DFT results

ordered Hf<sub>0.5</sub>Zr<sub>0.5</sub>O<sub>2</sub> (P-1), C interstitial (C<sub>i</sub>), alloy with ordered site occupancies; DFT-HSE06 (remark: a lower state may be missing; a charge may not be stable; this method missed its lab check on levels); zero phonon line (hole capture at charge +1): 3.61 eV; relaxation energy (hole capture at charge +1): 1.70 eV; mean phonon energy (hole capture at charge +1): 84 meV; lower bound on the Huang Rhys factor (hole capture at charge +1): 20.3; classical barrier to nonradiative capture (hole capture at charge +1): 0.54 eV; emission peak if radiative (hole capture at charge +1): 1.91 eV
3C-SiC, Er-for-Si substitution (Er<sub>Si</sub>); DFT-HSE06 (remark: not checked against measurements); zero phonon line (electron capture at charge 0): 1.34 eV; relaxation energy (electron capture at charge 0): 0.52 eV; mean phonon energy (electron capture at charge 0): 72 meV; lower bound on the Huang Rhys factor (electron capture at charge 0): 7.2; classical barrier to nonradiative capture (electron capture at charge 0): 0.32 eV; emission peak if radiative (electron capture at charge 0): 0.82 eV